Simulation summary

crystal & symmetry & system & theory & remark & atomic volume [A^3/atom] \\
\hline
TaGe & R-3m & - & DFT (LDA) & - & 19 \\
Heusler VMn2Al & Fm-3m & - & DFT (LDA) & doubtful & 11 \\
Pb2ZrTiO6 & I4/m & -1.5% (001) biaxial strain & MACE-MPA-0 (machine-learned potential) & - & 13 \\
Mn5Ge3 & P63/mcm & - & DFT-PBE & - & 14 \\